Computed values

* tetragonal Cu₂LuSi₂(103) surface (space group I4/mmm): r²SCAN (remark: on (103), nearest to Cu and Si) DFT-r2SCAN energy of side-by-side NH₃ dissociation products -0.69 eV